DFT results

[r2SCAN+rVV10] ordered AlTeBr0.25Cl0.25I0.5 (#1) (remark: doubtful: it includes the strain energy of another functional's geometry): Al2Te2ClI–Al2Te2BrI mixing energy (Cm endmembers as reference) = 0.364 meV/atom